Computed values

La8Ge5As (I-4), neutral La vacancy (site 2 of 2), 28-atom cell, from the pure elements
functional: PBEsol
formation energy: 2.8 eV

BiCa₂Sb (R3m, #160), neutral calcium vacancy (V_Ca) (site 2 of 2), 32-atom cell, from the pure elements
functional: PET-OMAD-S (machine-learned potential)
formation energy: 2.9 eV

InAl2NP2 (Imm2), neutral Al vacancy, 30-atom cell, from the pure elements
functional: PBEsol
formation energy: 5.6 eV

Al₃Ga₄P₇ (Imm2, #44), neutral antisite phosphorus on the aluminum sublattice (P_Al) (site 1 of 2), 28-atom cell, from the pure elements
functional: PBEsol
formation energy: 3.0 eV

Fe3Co4 (R3m), neutral Co vacancy (next to 2 Co and 6 Fe), 28-atom cell, Co-rich
functional: PBEsol
formation energy: 1.9 eV

Al₅TaTi₄ (P2/m, #10), neutral antisite tantalum on the titanium sublattice (Ta_Ti) (next to 8 Al and 4 Ti), 30-atom cell, from the pure elements
functional: r2SCAN+SOC
remark: doubtful: it includes the strain energy of another functional's geometry
formation energy: 0.3 eV

Cd3Hg2Te5 (Cm), neutral Hg vacancy (site 1 of 2), 30-atom cell, from the pure elements
functional: BLYP+D3(BJ)
remark: doubtful: it includes the strain energy of another functional's geometry
formation energy: 1.6 eV

Al₂Ba₃Sn₃ (P2₁/m, #11), neutral antisite tin on the aluminum sublattice (Sn_Al), 32-atom cell, from the pure elements
functional: PET-OMat-S (machine-learned potential)
formation energy: -0.2 eV

CGe₄Si₁₁ (Cm, #8), neutral silicon vacancy (V_Si) (site 3 of 11), 32-atom cell, from the pure elements
functional: PBEsol
formation energy: 1.9 eV

LaSiZn (I4₁md, #109), neutral hydrogen in an interstitial position (Hᵢ), 30-atom cell, from the pure elements
functional: PET-OMat-S (machine-learned potential)
formation energy: -0.7 eV

Cu₈Pt₃ (C2/m, #12), neutral carbon in an interstitial position (Cᵢ), 33-atom cell, Pt-rich
functional: PET-MAD-S 1.6 (machine-learned potential)
formation energy: 2.3 eV

Ca₂Pb (Pnma, #62), neutral calcium vacancy (V_Ca) (13-fold site), 24-atom cell, Pb-rich
functional: r2SCAN
remark: doubtful: it includes the strain energy of another functional's geometry
formation energy: 0.7 eV

Ni2PO5 (Fddd), neutral Ni-on-P antisite, 32-atom cell, from the pure elements
functional: HSE06
remark: doubtful: it includes the strain energy of another functional's geometry
formation energy: 9.0 eV

C₃In₂N₃Zr₈ (P3̄m1, #164), neutral carbon vacancy (V_C) (site 1 of 2), 48-atom cell, from the pure elements
functional: SevenNet-l3i5 (machine-learned potential)
formation energy: 1.2 eV

IrMg₂Nb (F4̄3m, #216), neutral iridium vacancy (V_Ir), 64-atom cell, from the pure elements
functional: HSE06
remark: doubtful: it includes the strain energy of another functional's geometry
formation energy: 6.3 eV

CuIn₂ (I4₁/acd, #142), neutral indium vacancy (V_In) (11-fold site), 24-atom cell, Cu-rich
functional: LDA
remark: doubtful: it includes the strain energy of another functional's geometry
formation energy: 1.2 eV

AgAu₃In₃Pd₂ (P6̄2m, #189), neutral gold vacancy (V_Au), 27-atom cell, from the pure elements
functional: HSE06
remark: doubtful: it includes the strain energy of another functional's geometry
formation energy: 0.3 eV

W2MoN3 (C2), neutral N vacancy, 36-atom cell, from the pure elements
functional: PET-OMAD-S (machine-learned potential)
formation energy: 0.8 eV

IrMg₃Zn₈ (Cm, #8), neutral zinc vacancy (V_Zn) (site 3 of 4), 36-atom cell, from the pure elements
functional: HSE06
remark: doubtful: it includes the strain energy of another functional's geometry
formation energy: -0.1 eV

Cu₂MgS₄Sb (I4̄2m, #121), neutral magnesium vacancy (V_Mg), 32-atom cell, from the pure elements
functional: MACE-MPA-0 (machine-learned potential)
formation energy: 2.6 eV

InGa5P5As (Cm), neutral As interstitial, 36-atom cell, from the pure elements
functional: SevenNet-0 (machine-learned potential)
formation energy: 1.4 eV

La5PSb4 (I4/mmm), neutral Sb vacancy (site 2 of 2), 30-atom cell, from the pure elements
functional: SevenNet-l3i5 (machine-learned potential)
formation energy: 2.7 eV

Sr2Cu4SnGe3 (P-4m2), neutral Cu-on-Sn antisite, 40-atom cell, from the pure elements
functional: PET-OMat-S (machine-learned potential)
formation energy: 0.7 eV

MoSn₂ (I4/mcm, #140), neutral hydrogen in an interstitial position (Hᵢ), 24-atom cell, Mo-rich
functional: r2SCAN
formation energy: 0.5 eV